Simulation summary

r2SCAN+SOC gives a neutral scandium vacancy (V_Sc) in Au1 In1 Sc1 (P-62m) (calculated in a cell of 27 atoms) a density of states within about 0.4 eV of the Fermi level of 0.412 states/eV per atom.
GGA-PBEsol predicts that Si2Ge3C3 (Cm) has a bulk modulus of 152 GPa.
HSE06 predicts that the (11-20) face of Bi1 Br6 Cs1 Ge1 (P312) (slab thickness = 7.3 Å) has an electron affinity of 3.52 eV.
HSE06 predicts that a neutral Si vacancy (site 5 of 5) in GeSi5 (P-6m2) (48-atom cell) (remark: doubtful: the cell, or its vacuum, may be too small for this result) has a calculated widest gap near the Fermi level of 0.754 eV and a calculated gap between filled and empty levels of 0.754 eV.
r2SCAN+D3(BJ)-ATM predicts that a neutral Sc-on-Pd antisite in Sc5PdGa4 (P4/mmm) (40-atom cell) has a density of states within about 0.4 eV of the Fermi level of 0.610 states/eV per atom.
MACE-MPA-0 (machine-learned potential) predicts that As1 Cu2 La1 P1 (Cmcm) has a volume of 17.9 Å³ per atom.
DD-PBE0 predicts that a neutral As-on-P antisite in B4PAsSb2 (I-42m) (40-atom cell) has a calculated widest gap near the Fermi level of 1.174 eV and a calculated gap between filled and empty levels of 1.174 eV.
HSE06 predicts that an iron atom occupying a nickel lattice site (Fe_Ni) in Ni1 Pd1 Zn5 (P4/mmm) (1 of 4 replaced) has a density of states within about 0.4 eV of the Fermi level of 0.286 states/eV per atom, a spin polarisation near the Fermi level of -5.39 % and a largest spin moment on one atom of 2.894 μB.